Crystal & Symmetry & Functional & ΔE(f → empty bands) in the Hubbard-I limit [eV] \\
\hline
cubic Laves phase UAl$_{2}$ & - & GGA-PBEsol & 2.6 \\
EuYAl$_{4}$ & F$\bar{4}$3m & GGA-PBEsol & 0.0 \\
PuFeC$_{2}$ & Amm2 & GGA-PBEsol & 1.1 \\
NpAl$_{2}$ & Fd$\bar{3}$m & GGA-PBEsol & 0.2 \\